crystal, symmetry, case, method, result
Hf1 Li2 O3, C2/c, niobium-for-hafnium substitution, r²SCAN with HSE06 band edges, zero-phonon line for hole capture in charge state 0 4.43 eV; Franck-Condon shift dFC for capture of a hole by a center of charge 0 1.12 eV; mean energy of the phonons coupled to hole capture by a centre of charge 0 84 meV; lower bound on the HR factor for hole capture at charge 0 13.4; classical barrier for nonradiative hole capture in charge state 0 2.44 eV; luminescence peak if a centre of charge 0 captures a hole radiatively 3.31 eV
Fe4 Hf1 Zn8, I4/mmm, -, r²SCAN + SOC, orbital contribution to the Fe magnetic moment with spins oriented along the c axis 0.065 Bohr magnetons; m_orb(Fe) for M ∥ a 0.058 Bohr magnetons